Formula; Space group; Method; Result
PdPtGeSi; Pm, no. 6; DFT (PBEsol); "average nearest-neighbor distance around Pt (CN = 10) 2.691 angstrom; average nearest-neighbor distance around Pd (CN = 10) 2.694 angstrom"
ordered PtGe0.25Si0.75; Pm, no. 6; DFT (PBE); average nearest-neighbor distance around Pt (CN = 10) 2.718 angstrom